Simulation summary

Task: estimate the PET-OMat-S (machine-learned potential) result for NiRu3Si8 [Pm-3m].
Answer: softest optical mode frequency at q = 0 (negative if unstable) 86.05 cm^-1

Q: What does PET-MAD-S 1.6+D3(BJ) (machine-learned potential) give for YSc2N3 [P-3m1]?
A: The softest optical mode frequency at q = 0 (negative if unstable) is 152.4 cm^-1.

Task: estimate the r²SCAN result for Br1 Cs1 Ge1 I2 [Pmmm].
Answer: softest optical mode frequency at q = 0 (negative if unstable) -118.4 cm^-1

Q: What does GGA-PBE give for NbP [I41md] (-3% biaxial strain in the (110) plane)?
A: The softest optical mode frequency at q = 0 (negative if unstable) is 187.1 cm^-1.